orthorhombic ScPdAg (Cmcm); r²SCAN; unscreened plasma energy of free electrons: 3.77 eV; least unscreened plasma energy over polarisations: 3.32 eV; lowest plasmon: 10.75 eV; sunlight absorbed by an opaque piece: 46 %; daylight through a 10 nm film: 30 %; width of hyperbolic range: 0.00 eV